ordered Hg<sub>0.25</sub>Zn<sub>0.75</sub>Te in Pmn2<sub>1</sub>
functional: DFT-HSE06
calculated energy gap: 1.6 eV